Simulation summary

DFT-HSE06 run on BeMg₂SSeTe (space group Cm, #8) finished: energy of mixing from BeMg2Te2Se and BeMg2SeS2 in the Cm structure = -16.20 meV/atom